monoclinic Ag3PtF7 (space group Cm) by DFT-r2SCAN (remark: signs depend on the cell's orientation) => Pockels coefficient r42 0.81 pm/V, Pockels coefficient r21 0.78 pm/V, Pockels coefficient r11 0.66 pm/V, Pockels coefficient r23 -0.35 pm/V
orthorhombic NaNO2 (space group Imm2) by DFT-r2SCAN => constant-volume specific heat capacity at 298 K 1.07 J/(g K)
hexagonal Na3Ca3GaP4 (space group P6_3mc) by DFT-r2SCAN => max. thickness-shear k² 2.7 %, highest e_31,f under substrate clamping 0.45 C/m2, maximum harvesting FOM (e_31,f)²/(ε_0ε_r) 1.4 GPa
monoclinic Ag3SbSe2S2 (space group C2) by r2SCAN and r2SCAN+rVV10 => static dielectric constant κ 12.7
tetragonal Eu2VO4 (space group I4/mmm) by DFT-r2SCAN => closest V–O contact distance 1.90 Å, closest Eu–O contact distance 2.37 Å
cubic BaSrCaSeO6 (space group F-43m) by DFT-r2SCAN => maximum Pockels coefficient r_max 0.73 pm/V, maximum electro-optic figure of merit n³r 5.24 pm/V, max. EO figure of merit n³r/ε_r (ε_r parallel to the field) 0.28 pm/V, RI 1.931
hexagonal ZnWN2 (space group P6_3/mmc), absolute temperature 300 K by DFT-r2SCAN => κ_L 17 W m⁻¹ K⁻¹, lattice thermal conductivity κ_l in the absence of isotopic disorder 18 W m⁻¹ K⁻¹, phonon thermal conductivity κ_ph in grains of size 100 nm 13 W m⁻¹ K⁻¹, lattice thermal diffusivity 5.4 mm²/s, constant-volume heat capacity 3.17 MJ/(m³ K), heat-capacity-weighted anharmonic linewidth (% of frequency) 1.2
trigonal SrMn2Sb2 (space group P-3m1) by r2SCAN+rVV10 => average second-order on-site IFC of Sr atoms 65 N/m, average second-order on-site IFC of Mn atoms 81 N/m, average second-order on-site IFC of Sb atoms 110 N/m